{"formula": "PtAg3 intermetallic", "sg": "No. 221", "case": "+2.25% biaxial strain in the (001) plane, other dimensions held", "xc": "PBEsol", "near-Fermi-level density of states (DOS, window half-width ≈ 0.2 eV) [states/eV per atom]": 0.332, "mean Fermi velocity ⟨v_F⟩ [10⁵ m/s]": 8.559, "total energy per atom referenced to zero strain [meV/atom]": 14.95, "mean in-plane normal stress in the tension-positive convention [GPa]": 6.292}
{"formula": "TiCo", "sg": "Pm-3m", "case": "+1.5% biaxial strain in the (001) plane, other dimensions held", "xc": "LDA", "near-Fermi-level density of states (DOS, window half-width ≈ 0.2 eV) [states/eV per atom]": 1.421, "mean Fermi velocity ⟨v_F⟩ [10⁵ m/s]": 3.051, "maximum local spin moment [Bohr magnetons]": 0.000}
{"formula": "rock-salt TiN", "sg": "Fm-3m", "case": "+1.5% biaxial strain in the (001) plane, other dimensions held", "xc": "PBE+D3(BJ)-ATM", "near-Fermi-level density of states (DOS, window half-width ≈ 0.2 eV) [states/eV per atom]": 0.431, "mean Fermi velocity ⟨v_F⟩ [10⁵ m/s]": 6.919, "total energy per atom referenced to zero strain [meV/atom]": 9.244, "mean in-plane normal stress in the tension-positive convention [GPa]": 10.18}
{"formula": "PdCuAuSn", "sg": "Pmm2", "case": "-1.2% biaxial strain in the (100) plane", "xc": "PBEsol", "near-Fermi-level density of states (DOS, window half-width ≈ 0.2 eV) [states/eV per atom]": 0.356, "total energy per atom referenced to zero strain [meV/atom]": 2.609, "mean in-plane normal stress in the tension-positive convention [GPa]": -2.027}
{"formula": "alpha-SnO", "sg": "No. 129", "case": "-0.8% biaxial strain in the (001) plane", "xc": "revPBE+D3(BJ)", "near-Fermi-level density of states (DOS, window half-width ≈ 0.2 eV) [states/eV per atom]": 0.053, "total energy per atom referenced to zero strain [meV/atom]": 1.232, "mean in-plane normal stress in the tension-positive convention [GPa]": -1.317}
{"formula": "vanadium platinum selenide (VPt2Se6)", "sg": "No. 164", "case": "on the lattice of VSn2Se6", "xc": "PBEsol", "near-Fermi-level density of states (DOS, window half-width ≈ 0.2 eV) [states/eV per atom]": 0.353, "spin polarisation of the electronic states near the Fermi level [%]": 78.93, "maximum local spin moment [Bohr magnetons]": 1.436}
{"formula": "tantalum nickel silicide (TaNiSi2)", "sg": "No. 139", "case": "at 2.5 GPa", "xc": "PBEsol", "near-Fermi-level density of states (DOS, window half-width ≈ 0.2 eV) [states/eV per atom]": 0.734, "mean Fermi velocity ⟨v_F⟩ [10⁵ m/s]": 3.050}
{"formula": "Au3Sn intermetallic", "sg": "No. 187", "case": "at 5 GPa", "xc": "LDA", "near-Fermi-level density of states (DOS, window half-width ≈ 0.2 eV) [states/eV per atom]": 0.309, "mean Fermi velocity ⟨v_F⟩ [10⁵ m/s]": 11.46}
{"formula": "RuIr2Co2", "sg": "I4/mmm", "xc": "r²SCAN+rVV10", "near-Fermi-level density of states (DOS, window half-width ≈ 0.2 eV) [states/eV per atom]": 0.988, "spin polarisation of the electronic states near the Fermi level [%]": -30.33, "maximum local spin moment [Bohr magnetons]": 1.945}
{"formula": "Ti2GaSeS2", "sg": "C2", "case": "-1.2% uniaxial strain along [010]", "xc": "PBEsol", "near-Fermi-level density of states (DOS, window half-width ≈ 0.2 eV) [states/eV per atom]": 0.651, "total energy per atom referenced to zero strain [meV/atom]": 0.683, "uniaxial tensile stress (negative in compression) [GPa]": -1.070}
{"formula": "NiAuPd2In2 intermetallic", "sg": "No. 156", "case": "on the lattice of NiAuCu2In2", "xc": "PBE", "near-Fermi-level density of states (DOS, window half-width ≈ 0.2 eV) [states/eV per atom]": 0.402}
{"formula": "tungsten molybdenum nitride (WMo3N4)", "sg": "No. 164", "xc": "PBEsol", "near-Fermi-level density of states (DOS, window half-width ≈ 0.2 eV) [states/eV per atom]": 0.432}
{"formula": "Fe3Co2Mn intermetallic", "sg": "No. 164", "case": "+1.5% biaxial strain in the (0001) plane", "xc": "PBE", "near-Fermi-level density of states (DOS, window half-width ≈ 0.2 eV) [states/eV per atom]": 0.905, "spin polarisation of the electronic states near the Fermi level [%]": 34.76, "maximum local spin moment [Bohr magnetons]": 2.588}
{"formula": "palladium bismuth aluminum iodide (Pd3Bi2AlI2)", "sg": "No. 119", "case": "at 1.5 GPa", "xc": "rev-vdW-DF2", "near-Fermi-level density of states (DOS, window half-width ≈ 0.2 eV) [states/eV per atom]": 0.357}
{"formula": "tin rhenium telluride (SnReTe4)", "sg": "No. 156", "xc": "TPSS", "near-Fermi-level density of states (DOS, window half-width ≈ 0.2 eV) [states/eV per atom]": 0.830}
{"formula": "tantalum molybdenum oxide (Ta3MoO6)", "sg": "No. 146", "xc": "PBE", "near-Fermi-level density of states (DOS, window half-width ≈ 0.2 eV) [states/eV per atom]": 0.537}
{"formula": "KLaSnNbO6", "sg": "No. 216", "case": "at 2.5 GPa", "xc": "PBEsol", "near-Fermi-level density of states (DOS, window half-width ≈ 0.2 eV) [states/eV per atom]": 0.638}
{"formula": "In2S2Te", "sg": "No. 139", "xc": "PBE", "near-Fermi-level density of states (DOS, window half-width ≈ 0.2 eV) [states/eV per atom]": 0.770}
{"formula": "Pt3IrAl4 intermetallic", "sg": "No. 146", "xc": "LDA", "near-Fermi-level density of states (DOS, window half-width ≈ 0.2 eV) [states/eV per atom]": 0.450}
{"formula": "barium sodium phosphide (BaNaP6)", "sg": "No. 8", "case": "+1.12% shear strain between [001] and [010]", "xc": "LDA", "near-Fermi-level density of states (DOS, window half-width ≈ 0.2 eV) [states/eV per atom]": 0.191}
{"formula": "rock-salt YSe", "sg": "No. 225", "case": "at 1 GPa", "xc": "PBE", "near-Fermi-level density of states (DOS, window half-width ≈ 0.2 eV) [states/eV per atom]": 0.511, "mean Fermi velocity ⟨v_F⟩ [10⁵ m/s]": 8.252}
{"formula": "VZrSe4", "case": "sheet, +2.4% biaxial strain in its plane", "xc": "PBEsol", "near-Fermi-level density of states (DOS, window half-width ≈ 0.2 eV) [states/eV per atom]": 0.624, "spin polarisation of the electronic states near the Fermi level [%]": 87.80, "maximum local spin moment [Bohr magnetons]": 1.172}
{"formula": "CdAl2CSi", "sg": "P3m1", "case": "at 3 GPa", "xc": "PW91", "remark": "doubtful", "near-Fermi-level density of states (DOS, window half-width ≈ 0.2 eV) [states/eV per atom]": 0.382}
{"formula": "cobalt nickel silicide (CoNi3Si4)", "sg": "No. 6", "case": "+4.5% shear strain between [100] and [010]", "xc": "PBE", "near-Fermi-level density of states (DOS, window half-width ≈ 0.2 eV) [states/eV per atom]": 0.277, "total energy per atom referenced to zero strain [meV/atom]": 10.15, "stress in shear [GPa]": 5.946}
{"formula": "orthorhombic NiGe", "sg": "Pnma", "case": "+4.5% shear strain between [010] and [001]", "xc": "RPBE", "near-Fermi-level density of states (DOS, window half-width ≈ 0.2 eV) [states/eV per atom]": 0.305}
{"formula": "PtCuAl2 intermetallic", "sg": "No. 123", "xc": "r2SCAN", "near-Fermi-level density of states (DOS, window half-width ≈ 0.2 eV) [states/eV per atom]": 0.246, "mean Fermi velocity ⟨v_F⟩ [10⁵ m/s]": 8.720}
{"formula": "LiGaSSe", "sg": "No. 156", "case": "+2% biaxial strain in the (0001) plane", "xc": "PBE+D3(BJ)", "near-Fermi-level density of states (DOS, window half-width ≈ 0.2 eV) [states/eV per atom]": 0.166, "total energy per atom referenced to zero strain [meV/atom]": 2.990, "mean in-plane normal stress in the tension-positive convention [GPa]": 1.258}
{"formula": "Ti2SiGe", "sg": "No. 47", "case": "+3.38% shear strain between [001] and [010]", "xc": "r2SCAN", "near-Fermi-level density of states (DOS, window half-width ≈ 0.2 eV) [states/eV per atom]": 0.518, "total energy per atom referenced to zero strain [meV/atom]": -0.902, "stress in shear [GPa]": -0.385}
{"formula": "titanium tungsten nitride (Ti2WN3)", "sg": "No. 164", "xc": "AM05", "near-Fermi-level density of states (DOS, window half-width ≈ 0.2 eV) [states/eV per atom]": 0.467}
{"formula": "NbMoCN", "sg": "No. 156", "case": "+2% uniaxial strain along [1-100]", "xc": "PBEsol", "near-Fermi-level density of states (DOS, window half-width ≈ 0.2 eV) [states/eV per atom]": 0.294, "total energy per atom referenced to zero strain [meV/atom]": 4.997, "uniaxial tensile stress (negative in compression) [GPa]": 7.715}
{"formula": "HfTa2NbC4", "sg": "R3m", "xc": "r2SCAN", "near-Fermi-level density of states (DOS, window half-width ≈ 0.2 eV) [states/eV per atom]": 0.280}
{"formula": "PbSi4", "sg": "R3m", "xc": "PBEsol", "near-Fermi-level density of states (DOS, window half-width ≈ 0.2 eV) [states/eV per atom]": 0.148}